CsFeF4 in P4/mmm by r2SCAN+U → D_calc 4.31 g/cm³, formation energy with respect to competing phases -22 meV/atom